Simulation summary

Fe2 Ge1 (P-62m), Al_Fe (12-fold site), 1 in 18 by PET-OMat-S (machine-learned potential) → substitution energy 0.2 eV
Mg5 Sc3 (Cmmm), Mn_Sc (14-fold site), 1 in 12 by r2SCAN+rVV10 (remark: doubtful: it includes the strain energy of another functional's geometry) → substitution energy 0.6 eV
Ba3 In2 O6 (I4/mmm), Lu_Ba (8-fold site), 1 in 9 by MS2 (remark: doubtful: it includes the strain energy of another functional's geometry) → substitution energy -1.0 eV
Hg7 Te8 Zn1 (Pm), As_Te (site 4 of 8), 1 in 16 by r2SCAN+SOC (remark: doubtful: it includes the strain energy of another functional's geometry) → substitution energy 0.8 eV
B4 Co5 Hf2 (Fmmm), Mn_Co (site 1 of 3), 1 in 15 by PET-OMat-S (machine-learned potential) → substitution energy 0.4 eV
Co3 Fe5 Pt8 (Pm), Ru_Fe (site 3 of 5), 1 in 10 by r2SCAN+rVV10 (remark: doubtful: it includes the strain energy of another functional's geometry) → substitution energy 1.0 eV
HgPbK₂Cl₆ (R3), Rb substituting for K (site 2 of 2), 1 in 6 by HSE06 hybrid DFT → substitution energy 0.0 eV
Ti3 V8 Zr1 (P3m1), Hf_V (site 1 of 4), 1 in 24 by r2SCAN meta-GGA → substitution energy 0.8 eV
Ba1 Cu1 La1 Se3 (Pnma), Sr_La, 1 in 8 by PBEsol+D3(BJ) (remark: doubtful: it includes the strain energy of another functional's geometry) → substitution energy 1.4 eV
Mg1 Sn9 Y2 (P4/mmm), Hf_Y, 1 in 4 by r2SCAN meta-GGA → substitution energy 2.0 eV
Al5 Ni4 Ti1 (P4/mmm), Ag_Ni (site 2 of 2), 1 in 16 by GGA-PBEsol → substitution energy 1.6 eV
Y2C3N6 (C2/m), Sn substituting for Y, 1 in 6 by HSE06 hybrid DFT → substitution energy 7.3 eV
Au1 Ba2 S3 (C2/m), Bi_Au, 1 in 5 by WC (remark: doubtful: it includes the strain energy of another functional's geometry) → substitution energy 0.3 eV
hexagonal gallium telluride (P6_3/mmc), Nb_Ga, 1 in 16 by PET-MAD-S 1.6+D3(BJ) (machine-learned potential) → substitution energy 2.7 eV
Ta2WVS8 (P3m1), As substituting for S (site 6 of 8), 1 in 24 by r2SCAN+D3(BJ) → substitution energy 2.2 eV
InAl3AsSb3 (P1), P substituting for As, 1 in 4 by MS-PBEl → substitution energy 0.0 eV
Ag1 Ca2 Ga3 Ge4 (C222), Sn_Ga (4-fold site), 1 in 9 by BEEF-vdW (remark: doubtful: it includes the strain energy of another functional's geometry) → substitution energy 0.3 eV
Ge1 La1 Zr1 (I4/mmm), Ga_Ge, 1 in 10 by GGA-PBEsol → substitution energy 0.9 eV
rock-salt scandium monosulfide, Y_Sc, 1 in 27 by SG4 (remark: doubtful: it includes the strain energy of another functional's geometry) → substitution energy -0.1 eV
Cu1 Ga5 Te8 (C2), Se_Te (site 1 of 4), 1 in 24 by r2SCAN+SOC (remark: doubtful: it includes the strain energy of another functional's geometry) → substitution energy -0.3 eV
Ge1 Ir1 Ti1 (P-6m2), Ga_Ge, 1 in 12 by PET-OMat-S (machine-learned potential) → substitution energy 0.2 eV
Ag1 Au1 Mg2 (Fm-3m), Li_Mg, 1 in 16 by HSE06 hybrid DFT (remark: doubtful: it includes the strain energy of another functional's geometry) → substitution energy 0.1 eV
Pb4 S3 Se2 Sn1 (Cm), P_Se (next to 6 Pb), 1 in 6 by GGA-PBEsol → substitution energy 1.6 eV
Se6 Ta1 Te2 W3 (P3m1), Sb_Te (next to 3 Ta), 1 in 6 by optB88-vdW (remark: doubtful: it includes the strain energy of another functional's geometry) → substitution energy 0.8 eV
Hg2 Se2 Te5 Zn5 (P1), Ga_Hg (next to 4 Te), 1 in 4 by PET-OMAD-S (machine-learned potential) → substitution energy -0.2 eV
rutile titanium dioxide, Li_Ti, 1 in 16 by r2SCAN meta-GGA → substitution energy 10.3 eV
ScFeCo2Sb2 (Pmn21), Pt substituting for Fe, 1 in 4 by MACE-MPA-0 (machine-learned potential) → substitution energy -0.3 eV
double perovskite Sr2AlTaO6 (Fm-3m), Bi-for-Al substitution, on 1 of 4 sublattice sites by GGA-PBEsol (remark: doubtful: two programs disagree under PBEsol) → substitution energy 8.0 eV
In3 Sc10 Te3 (P-62m), Al_In, 1 in 6 by HSE06 hybrid DFT → substitution energy 0.1 eV
PbO2 (Pnma), H substituting for O (4-fold site), 1 in 16 by r2SCAN meta-GGA → substitution energy 1.8 eV
Hf1 Si6 Ta1 V1 (P2), Sc_Ta, 1 in 4 by MS-B86bl (remark: doubtful: it includes the strain energy of another functional's geometry) → substitution energy 0.7 eV
Al1 Y2 Zn1 (Fm-3m), Mg_Zn, 1 in 8 by HSE06 hybrid DFT → substitution energy 0.3 eV